According to r2SCAN, trigonal TiAgAl$_3$ in P3m1 (at 10 GPa) has a D(E) averaged from about 0.2 eV below to about 0.2 eV above E$_F$ of 0.544 states/eV per atom.

According to PBEsol, orthorhombic Nb$_4$Al in Fmmm (-1.5% uniaxial strain along [001]) has a D(E) averaged from about 0.2 eV below to about 0.2 eV above E$_F$ of 0.993 states/eV per atom, an energy difference ΔE with respect to the unstrained lattice of 2.059 meV/atom and a uniaxial stress (+ tensile, − compressive) of -2.486 GPa.

According to PBEsol, monoclinic Zr$_4$PSe$_5$ in C2/m (+2.4% biaxial strain in the (001) plane) has a D(E) averaged from about 0.2 eV below to about 0.2 eV above E$_F$ of 0.361 states/eV per atom, an energy difference ΔE with respect to the unstrained lattice of 12.21 meV/atom and a mean in-plane stress (negative in compression) of 3.536 GPa.

According to BLYP, Y2Ir2Co in Immm (at 5 GPa) has a D(E) averaged from about 0.2 eV below to about 0.2 eV above E$_F$ of 1.031 states/eV per atom, a spin polarization around the Fermi energy of -43.66 % and a largest atomic spin magnetic moment of 1.000 μB.